1. dimerized Si(100) (2×1) with a monolayer of H, one on each dimer atom, C atom (in C8H18N2Ni; bonded to 3 H and C; C-C 1.52 Å; one of 4 alike) of the adsorbed product of the step Si-H* + Ni(iPr-amd)2 → Si-Ni(iPr-amd)* + HiPr-amd (iPr-amd = N,N'-diisopropylacetamidinato), coverage 0.85 per nm²: PBEsol ΔSCF on r2SCAN+rVV10 geometries (remark: not checked against measurements; the product may have lower forms) C 1s binding energy shift relative to C bonded to 4 H in gas-phase CH$_4$ -1.31 eV